Simulation summary

Task: estimate the RPBE on rescaled rev-vdW-DF2 geometries result for a chemisorbed atomic N layer on the Rh(100) surface (N at a coverage of 5.2 × 10¹⁸ atoms m⁻²) (remark: the same calculation in rev-vdW-DF2 missed its lab check on pure metals).
Answer: integral adsorption energy per N atom relative to gaseous NH$_{3}$ − 3/2 H$_{2}$, negative if exothermic 0.76 eV

Q: What does r2SCAN+rVV10 on rescaled rev-vdW-DF2 geometries give for a layer of atomic N on the Si-terminated NbSi2(10-12) surface (4.9 N atoms/nm²) (remark: the same calculation in rev-vdW-DF2 missed its lab check on pure metals)?
A: The integral adsorption energy per N atom relative to gaseous NH$_{3}$ − 3/2 H$_{2}$, negative if exothermic is -0.16 eV.